Simulation summary

When Cu on Cd's site in Mg3CdTe4 (P-43m) (an ordered alloy) is calculated with DFT-HSE06 (remark: spin-orbit coupling matters here, and is left out; less sure for a partly filled d or f shell; the host's gap may be too narrow; this method missed its lab check), the transition level above valence band (0/-1) is 0.69 eV and the transition level below conduction band (0/-1) is 2.07 eV.

When Rh on Ge's site in Ge4Se3S (P-1) (an ordered alloy, on the 2i site with 1 S + 2 Se neighbours at a mean 2.53 Å) is calculated with DFT-HSE06 (remark: less sure for a partly filled d or f shell; a charge may not be stable), the transition level above valence band (-2/-3) is 1.25 eV and the transition level below conduction band (-2/-3) is 0.21 eV.

When gold replacing zinc in cubic ZnSe (net spin 2 μB at charge +1 and 1 μB at charge 0) is calculated with DFT-HSE06, the transition level above valence band (+1/0) is 0.13 eV and the transition level below conduction band (+1/0) is 2.29 eV.

When Ge on C's site next to interstitial C in C (Fd-3m) (in its lowest form at each charge) is calculated with DFT-HSE06 (remark: the spin is unsure), the transition level above valence band (0/-1) is 3.04 eV, the pressure coefficient of the transition level's height above the valence band (0/-1) is 0 meV/GPa and the pressure coefficient of the transition level's depth below the conduction band (0/-1) is 6 meV/GPa.

When technetium replacing tin in rutile SnO2 (P4_2/mnm, tetragonal) (net spin 2 μB at charge +1 and 3 μB at charge 0) is calculated with DD-r2SCAN, the transition level above valence band (+1/0) is 1.77 eV and the transition level below conduction band (+1/0) is 2.22 eV.

We ran DFT-HSE06 on carbon replacing oxygen in ferroelectric orthorhombic HfO2 (on the O site with 4 Hf neighbours at a mean 2.18 Å, net spin 0 μB at charge +4 and 1 μB at charge +3, in a metastable form at charge +4) (remark: it has rearranged away from the named sites) and found that its transition level above valence band (+4/+3) is 2.42 eV and its transition level below conduction band (+4/+3) is 3.67 eV.

When Se on O's site in cubic Sc2O3 (Ia-3) is calculated with r2SCAN with HSE06 band edges (remark: a charge may not be stable; the host's gap may be too narrow), the transition level above valence band (+2/0) is 2.11 eV and the transition level below conduction band (+2/0) is 3.58 eV.

When a defect pair of zirconium replacing indium and an oxygen interstitial in bixbyite In2O3 (Ia-3, cubic) (in its lowest form at each charge) is calculated with DFT-r2SCAN (remark: the pair may not be bound; one charge would lose its carrier to a band; not checked against measurements), the transition level above valence band (+2/+1) is -0.32 eV, the pressure coefficient of the transition level's height above the valence band (+2/+1) is -15 meV/GPa and the pressure coefficient of the transition level's depth below the conduction band (+2/+1) is 49 meV/GPa.